Simulation summary

## fluorinated m-HfO2(-111) with 18.3 F/nm², reaction Hf* + 4 F* + 2 CH3CN(g) → Hf vacancy + HfF4(CH3CN)2(g) at a top Hf atom (originally bonded to 6 F; already out on the surface, 6.3 Å from its lattice site), reconstructed surface, 1.31 nm² cell
r2SCAN+rVV10 results
remark: not checked against measurements; the surface has many rebuilt forms, and lower ones may exist; the surface is metastable, as it has a lower form
overall ΔE per removed atom: 1.20 eV

## AlF3 (bulk) (R-3c), etch reaction AlF3(s) + 3 CH3COOH(g) → Al(CH3COO)3(g) + 3 HF(g)
RPBE//r2SCAN+rVV10 results
remark: only r2SCAN+rVV10 has a lab check's verdict
overall ΔE per removed atom: 1.98 eV